When La on Al's site with added H near the interface of amorphous Al2O3 on amorphous InGaZnO4 (1.1 Å into the amorphous Al2O3 from interface 1) is calculated with HISS (remark: one site in one model; shallow levels aren't counted; includes a wider rearrangement of the stack), the stable charge across the gap of amorphous InGaZnO4 is 1 e.
We ran r2SCAN with HSE06 band edges on a Bi-on-B substitution (Bi<sub>B</sub>) in Al<sub>7</sub>BN<sub>8</sub> (space group Cm) (ordered compound, μ<sub>i</sub> set to the pure elements) (remark: not converged with the cell's size; not checked against measurements) and found that its formation energy with Fermi level in mid gap is 3.89 eV and its most stable charge with Fermi level in mid gap is 0.00 e.
We ran r2SCAN meta-GGA on Si<sub>3</sub>Ge (space group P-4m2) in which Te replaces 1.56% of the Ge atoms (1.9×10²⁰ cm⁻³) (ordered alloy phase, periodic dopants in the neutral charge state, undoped r2SCAN lattice vectors, spin-orbit effects omitted) (remark: not checked against measurements; its carriers are neither clearly free nor bound) and found that its shift of the valence band edge on doping (aligned at the host's cores) is -0.017 eV, its spectral weight kept by the valence band edge is 98 % and its share of the valence band edge on Te is 0.4 %.
We ran r2SCAN meta-GGA on an O atom (bonded to 2 In and 1 Ga; 2.93 Å from the defect) at interstitial H (charge -1; as H on metal; nearest metals Ga at 1.7 Å, In at 1.8 Å, Ga at 2.7 Å, In at 3.1 Å and Ga at 3.3 Å) in amorphous oxide of In and Ga in the atomic ratio 1:1 (remark: not checked against measurements; a learned potential made the glass; usually not the lowest form at this charge; includes a lasting rearrangement of the glass; without the cell's charged background, about 0.2 eV higher per unit of positive charge; with the core hole its sign may differ) and found that its initial-state O 1s binding-energy shift (relative to its element's mean in the defect-free film) is 0.21 eV and its initial-state O 1s binding-energy shift (relative to the same atom without the defect) is 0.26 eV.
When Ce on Ga's site in ZnInGaO4 (space group R3m) (ordered model, charge +1, no free-carrier scattering, 1e20 defects/cm³, averaged over directions) is calculated with PBEsol (partly with r2SCAN force constants) + T-matrix and Boltzmann transport (remark: the same calculation in r2SCAN missed its lab check on dopants that give free carriers; the defect's scattering is probably a little low; the real, disordered material conducts heat much less well), the lattice thermal conductivity at 300 K (free paths limited by boundaries to 20 nm) is 4.63 W/(m K), the lattice thermal conductivity at 300 K (free paths limited by boundaries to 100 nm) is 7.61 W/(m K) and the lattice thermal conductivity at 300 K (free paths limited by boundaries to 1000 nm) is 12.6 W/(m K).
When gaseous PbMe2 (name: dimethyllead) is calculated with binary-encounter-Bethe (BEB) theory on Hartree-Fock orbitals with an ωB97M-V threshold (remark: this method missed its lab check; too low, as an outer core shell is left out), the peak total electron-impact ionization cross section is 10.9 Å².
We ran r2SCAN meta-GGA on an O atom (bonded to 1 In, 1 Ga and 1 Zn; 3.36 Å from the defect) at interstitial H (charge -1; as H on metal; nearest metals In at 1.8 Å, In at 1.9 Å, Zn at 2.7 Å, Zn at 3.0 Å and In at 3.2 Å) in amorphous In-Ga-Zn oxide (In:Ga:Zn = 2:1:1) (remark: such values missed their lab check; a learned potential made the glass; usually not the lowest form at this charge) and found that its quadrupole coupling C_Q of ¹⁷O is 4.21 MHz and its field-gradient asymmetry η is 0.86.
When the La-C pair (La<sub>Hf</sub>–C<sub>O</sub>) in HZO (HfZrO<sub>4</sub>) (space group Pc) (alloy with ordered site occupancies, energetically preferred defect structure taken separately for each charge) is calculated with DD-r2SCAN (remark: not checked against measurements), the relaxation volume (charge +1, Fermi level at the valence band top) is 16.6 Å³, the relaxation volume (charge +1, Fermi level at the conduction band bottom) is 18.7 Å³, the slope of the formation energy with tensile biaxial strain in the (001) plane (charge +1, Fermi level at the valence band top) is -437 meV/% and the slope of the formation energy with tensile strain under uniaxial stress along [100] (charge +1, Fermi level at the valence band top) is -260 meV/%.
When a Co-on-Mg substitution (Co<sub>Mg</sub>) in magnesium oxide (MgO) (charge 0, spin 3/2, about D2h symmetry, nucleus: O with 5 Mg at 2.08 to 2.10 Å and 1 Co at 2.13 Å, 2.13 Å from the atom with the most spin, mean of 4 alike) is calculated with HSE06 hybrid DFT, the net p spin on the atom (in its PAW sphere) is 0.034 electrons.
We ran r2SCAN+rVV10 on MoCl5 adsorbed on bare GaN(10-10) (coverage 1.01 per nm², intact) (remark: partly dissociated, with a bond stretched by over 18%; at best metastable, as a reacted form is lower in r2SCAN+rVV10) and found that its shortest bond from adsorbate Cl to surface Ga is 2.25 Å, its shortest bond from adsorbate Mo to surface N is 2.24 Å and its largest change in Mo-Cl bond length on adsorption is 0.438 Å.
When an O atom (in CHO; bonded to C, and to Ge of the surface) of reacted CO (turned into CHO2 (with OH from the slab, on Ge)) on Ge(100)-(2×1), with one OH and one H on each dimer, and every OH on the same side of the row (coverage 0.78 per nm²) is calculated with r2SCAN+rVV10 (remark: other products may be lower), the bond length O-C is 1.31 Å, the bond length O-Ge (to the surface) is 1.88 Å and the height above the adsorbate-free surface's top heavy atom is 0.0 Å.
When the band of the skeletal bend at Mo bonded to five F and three Rh (mixed with the Mo-F stretch of F bonded to Mo and Rh; the higher in wavenumber of 2 such; one mode per cell) at the reacting site after the step MoF6 → MoF5* + F* on bare Rh(111) (1.0 nm² cell) is calculated with r2SCAN+rVV10 (remark: such values missed their lab check in r2SCAN+rVV10; the product may have lower forms), the harmonic wavenumber is 356 cm-1.
We ran DFT-LDA on planar-constrained hexagonal h-Al<sub>0.75</sub>Sc<sub>0.25</sub>N doped with Hf on 6.25% of cation sites and charge-balanced by 2.08% cation vacancies (epitaxially strained to the (0001) plane of the wurtzite phase at -1% biaxial strain, single Al<sub>32</sub>Sc<sub>12</sub>Hf<sub>3</sub>N<sub>48</sub> SQS) (remark: not checked against measurements) and found that its energy relative to the wurtzite film is 208.8 meV per formula unit.
We ran RPBE ΔSCF on r2SCAN+rVV10 geometries on a surface Co atom (bonded to 9 Co, and to C and W of the adsorbate; level with the adsorbate-free surface's top heavy atom) beside the adsorbed product of the step W(CO)5* → W(CO)4* + CO* (earlier: W(CO)6 dissociates at its bond to CO) on clean Co(0001) (coverage = 1.19/nm2) (remark: its lab check passed, but had no case like this; the product may have lower forms; about the mean of a spin-split line) and found that its core-level Co 2p3/2 binding-energy shift (relative to the substrate's own line) is 0.03 eV.
We ran r2SCAN meta-GGA on an O atom (bonded to 2 Ga and 1 Zn; 3.04 Å from the defect) at interstitial H (charge -1; as H on metal; nearest metals Zn at 1.6 Å, Zn at 1.8 Å, Ga at 3.1 Å, Ga at 3.2 Å and Zn at 3.3 Å) in amorphous oxide of Ga and Zn in the atomic ratio 1:1 (remark: such values missed their lab check; a learned potential made the glass; usually not the lowest form at this charge) and found that its quadrupole coupling C_Q of ¹⁷O is 4.11 MHz and its field-gradient asymmetry η is 0.46.
We ran PBE0-D3(BJ)/SMD//B3LYP-D4 on the aqueous cleavage of the Al-O bond of Al(OH)2(H2O)-OSi(OH)3 (a cluster model of a silicate of Al) by two HF (microsolvated by 3 additional H2O, c(preassociated etchant) = 1 mol/L, entering ligand first adds to the metal center) (remark: this method missed its lab check; the metal has fewer neighbors than in many solids, so may react far more easily than its film; the metal may hold too few waters; ωB97M-V's barriers on metals are below measured ones; forms with a further bridge, which can be much lower, were left out) and found that its log10 of the Eyring rate per bond in s⁻¹ (25 °C, 1 mol/L of preassociated etchant) is 6.2.